Calculated properties

r²SCAN predicts that intermetallic RuIn<sub>4</sub> (Im-3m, #229) has a formation energy of -0.12 eV/atom.
r2SCAN+rVV10 gives C20H26CdN4O12S2 (P-1) a hull distance of 174 meV per atom, a cohesive energy E<sub>c</sub> of 4.73 eV/atom and a density of 1.93 g cm⁻³.
r²SCAN predicts that intermetallic CaRhPt (Imma, #74) has an orbital-resolved DOS at E<sub>F</sub> for Ca 3d (eV⁻¹ per Ca atom) of 0.092, an orbital-resolved DOS at E<sub>F</sub> for Rh 4d (eV⁻¹ per Rh atom) of 0.84 and an orbital-resolved DOS at E<sub>F</sub> for Pt 5d (eV⁻¹ per Pt atom) of 0.38.
r²SCAN gives the scandium zirconium selenide ScZr<sub>4</sub>Se<sub>8</sub> (R-3m, #166) a N(E<sub>F</sub>) of 0.38 per eV per atom.
r²SCAN predicts that H<sub>2</sub>O<sub>4</sub>PTl (P2<sub>1</sub>/c, #14) has a ratio of bulk modulus to shear modulus of 2.42, a compressional wave velocity of 2.98 km/s, a transverse sound velocity of 1.54 km/s, an average sound speed v<sub>avg</sub> of 1.72 km/s, a Debye temp. of 219 K and a glass limit of κ<sub>lat</sub> of 0.61 W/(m·K).
r²SCAN gives intermetallic MgAu<sub>2</sub>Al<sub>2</sub> (Pmmn, #59) an average partial charge on magnesium by Bader partitioning of 1.62 e, an average partial charge on gold by Bader partitioning of -2.48 e and an average partial charge on aluminum by Bader partitioning of 1.67 e.
r2SCAN+U gives the cesium thallium molybdenum fluoride Cs<sub>2</sub>TlMo<sub>3</sub>F<sub>12</sub> (C2/m, #12) a mean Bader basin volume V<sub>Bader</sub> of Cs of 39.0 Å^3, a mean Bader basin volume V<sub>Bader</sub> of Tl of 28.9 Å^3, a mean Bader basin volume V<sub>Bader</sub> of Mo of 12.9 Å^3 and a mean Bader basin volume V<sub>Bader</sub> of F of 16.1 Å^3.
r²SCAN predicts that intermetallic Sc<sub>3</sub>RuPt<sub>2</sub>Ga<sub>3</sub> (P-62m, #189) has a theoretical E<sub>gap</sub> of 0.00 eV.
r²SCAN predicts that intermetallic Pd<sub>2</sub>Ag<sub>3</sub> (P4/mmm, #123) has an elastic constant C<sub>11</sub> of 129 GPa, an elastic constant C<sub>12</sub> of 130 GPa, an elastic constant C<sub>13</sub> of 126 GPa, an elastic constant C<sub>33</sub> of 132 GPa, an elastic constant C<sub>44</sub> of 81.6 GPa and an elastic constant C<sub>66</sub> of 83.4 GPa.
r2SCAN+rVV10 shifted to the HSE06 gap predicts that BeF<sub>3</sub>H<sub>4</sub>N (P2<sub>1</sub>/c, #14) has a refractive index (589 nm, 29° from c) of 1.36, a refractive index for 589 nm light polarised parallel to the b-axis of 1.36 and a refractive index for 589 nm light polarised at an angle of 54° to the a-axis of 1.37. Experimentally, BeF3H4N (phase not stated) has a refractive index of 1.34 (at 589 nm).
r²SCAN gives ScPdZn2 (Cmcm) a free-carrier plasma frequency of 4.52 eV, an rms electron group velocity at E<sub>F</sub> of 4.99 ×10⁵ m/s, a product of resistivity and mean free path of 12.8 ×10⁻¹⁶ Ω m², a ħω_p,min of 3.15 eV, a maximum Drude plasma frequency of 5.23 eV and a ρ × λ (best axis) of 10.4 ×10⁻¹⁶ Ω m².
r2SCAN+rVV10 shifted to the HSE06 gap predicts that the cesium potassium rhodium chloride CsKRhCl<sub>6</sub> (P312, #149) has a long-wavelength refractive index of 1.83, an ε<sub>inf</sub> of 3.35, an index of refraction at 589 nm of 2.15, a long-wavelength refractive-index anisotropy of 0.020, a birefringence (λ = 589 nm) of 0.436 and a direct-transition absorption onset at α = 1 × 10⁴ cm⁻¹ of 1.64 eV.
r2SCAN+rVV10 shifted to the HSE06 gap predicts that Bi<sub>2</sub>O<sub>2</sub>Sr<sub>2</sub>Te<sub>3</sub> (C2/m, #12) has a theoretical optical absorption onset relative to E<sub>g</sub> of 0.50 eV, a direct-transition absorption onset at α = 10 × 10⁴ cm⁻¹ of 1.90 eV and a maximum theoretical PV efficiency for a 0.5-micrometer-thick absorber (direct absorption only) of 18.9 %.
r²SCAN gives Zr3GaC2 (P63/mmc) an ε<sub>2</sub> at 3 eV excluding the intraband (Drude) term of 13 and an ε<sub>2</sub> at 5 eV excluding the intraband (Drude) term of 10.
r²SCAN gives the scandium carbide Sc<sub>2</sub>C (R-3m, #166) an electron occupation of the 3d subshell per scandium atom of 1.7, a band center ε_3d − E<sub>F</sub> of occupied Sc states of -1.89 eV, an electron occupation of the 2p subshell per carbon atom of 3.5 and a band center ε_2p − E<sub>F</sub> of occupied C states of -2.37 eV.
r²SCAN predicts that Br<sub>3</sub>Li<sub>6</sub>N (P2<sub>1</sub>/c, #14) has a compression modulus of 26 GPa.
r²SCAN predicts that intermetallic MgRhCuIn (Pmmm, #47) has an electron occupation of the 5p subshell per indium atom of 2.6 and a band center ε_5p − E<sub>F</sub> of occupied In states of -3.59 eV.
r2SCAN+rVV10 predicts that the americium iodide AmI<sub>4</sub> (P-1, #2) has an Am local moment of 6.09 μB.
r²SCAN predicts that NbNiCuZn (P4mm) has an orbital-resolved DOS at E<sub>F</sub> for Nb 4d (eV⁻¹ per Nb atom) of 1.15, an orbital-resolved DOS at E<sub>F</sub> for Ni 3d (eV⁻¹ per Ni atom) of 0.65, an orbital-resolved DOS at E<sub>F</sub> for Cu 3d (eV⁻¹ per Cu atom) of 0.14 and an orbital-resolved DOS at E<sub>F</sub> for Zn 3d (eV⁻¹ per Zn atom) of 0.010.
r²SCAN gives intermetallic TiVCr (I4mm, #107) a V/N of 14.5 Å3/atom.
r²SCAN gives intermetallic Ba<sub>2</sub>Mg<sub>5</sub>Ag<sub>5</sub> (Pmmm, #47) an elastic constant C<sub>11</sub> of 62.2 GPa, an elastic constant C<sub>12</sub> of 31.0 GPa, an elastic constant C<sub>13</sub> of 40.3 GPa, an elastic constant C<sub>22</sub> of 63.3 GPa, an elastic constant C<sub>23</sub> of 26.3 GPa and an elastic constant C<sub>33</sub> of 61.9 GPa.
r²SCAN predicts that MgPtZn2 (Fm-3m) has a lightness in the CIE L*a*b* color space of 85, a CIELAB a* of 13, a CIELAB b* (+ yellow, − blue) of 39 and a CIELAB chroma of 41.
r2SCAN+U gives NaNi(CO3)2 (R-3) a spectral extent of optical hyperbolicity of 0.00 eV and a ⟨ε<sub>2</sub>^inter⟩ (800–2500 nm) of 2.7.
r2SCAN+rVV10 predicts that AsTe<sub>6</sub>Ti<sub>2</sub> (C2/m, #12) has a formation energy of -0.51 eV/atom.